DFT results

r2SCAN on r2SCAN+rVV10 geometries predicts that a freestanding (100)-oriented Hf₀.₅Zr₀.₅O₂ thin film 6 cation layers thick, cut from the ferroelectric orthorhombic Pca2_1 phase (c as the polar axis, Hf and Zr alternating plane by plane, 2 O removed from each face of the 26 Å² slab cell with 2 F added for each one) (remark: not checked against measurements; the bare film is only metastable) has a reaction energy relative to the bare film per O replaced by 2 F, consuming HF and releasing H₂O (negative if favorable) of -2.259 eV. r2SCAN+rVV10 predicts that an antipolar Pbca ZrO₂ (100) slab in vacuum (6 cation layers) (1 oxygen per 27 Å² of each face exchanged for 2 fluorine apiece, indices for lattice parameters 10.1, 5.3 and 5.1 Å) (remark: not checked against measurements; the bare film is only metastable) has a reaction energy relative to the bare film per O replaced by 2 F, consuming HF and releasing H₂O (negative if favorable) of -2.661 eV and an ionisation potential shift relative to the clean slab (measured from the bulk valence band maximum, averaged over the two faces) of 1.23 eV. r2SCAN+rVV10 gives a freestanding (011)-oriented HfO₂ thin film 8 cation layers thick, cut from the ferroelectric orthorhombic Pca2_1 phase (Ps along c, 1 × (F⁻ adsorbed on the + face, F replacing O on the − face) per cell of area 37 Å²) (remark: not checked against measurements; the bare film is only metastable) a reaction energy ΔEr of the bare film with HF, releasing H₂O, per pair of charges placed on the faces (negative if exothermic) of -4.130 eV and an ionisation potential shift relative to the clean slab (measured from the bulk valence band maximum, averaged over the two faces) of 1.35 eV.